hexagonal PdS2 (P6_3/mmc) | DFT-LDA | ΔHf: -0.05 eV per atom [observed: PdS2 (Pbca): formation enthalpy = -0.281 eV/atom (298 K)]
Cu3Ag3Sn2 (Pm) | DFT (PBEsol) | ΔHf: 0.12 eV per atom
cubic Sc3Tl (Pm-3m) | SevenNet-l3i5 (machine-learned potential) | ΔHf: -0.22 eV per atom
orthorhombic CN2Ta3 (Imm2) | DFT (PBEsol) | ΔHf: -1.01 eV per atom
hexagonal AsB4N3 (P-6m2) | DFT-LDA | ΔHf: -0.02 eV per atom
tetragonal Ba2Nb3O9Sr (P4/mmm) | r2SCAN meta-GGA (remark: doubtful: it includes the strain energy of another functional's geometry) | ΔHf: -3.12 eV per atom
trigonal Se2Zr (P-3m1) | PBE+D3(BJ) | ΔHf: -1.34 eV per atom
TiTaAlC (P-3m1), P-3m1 order with 17% unlike pairs | RPBE (remark: doubtful: it includes the strain energy of another functional's geometry) | ΔHf: -0.67 eV per atom
monoclinic NbO10Ta2V (Pm) | DFT (PBE) | ΔHf: -2.66 eV per atom
hexagonal GeO2 (P6_322) | DFT (PBEsol) | ΔHf: -1.61 eV per atom [observed: GeO2 (phase not stated): formation enthalpy = -558 kJ/mol (298 K)]
rhombohedral InO6Sc3 (R3) | SevenNet-l3i5+D3(BJ) (machine-learned potential) | ΔHf: -3.10 eV per atom
hexagonal AsCuNa (P6_3/mmc) | DFT-LDA | ΔHf: -0.18 eV per atom